| crystal | case | method | remark | segregation energy from a substitutional site in bulk RuAl (negative if bound) [eV] |
|---|---|---|---|---|
| Ru substituting for Al at the Σ3 (112)[1-10] symmetric tilt grain boundary in CsCl-type RuAl | substituting on the most compressed Al site, one antisite atom per 0.87 nm² | DFT (r2SCAN) | not checked against measurements; the host has moments that may be an artifact | -0.05 |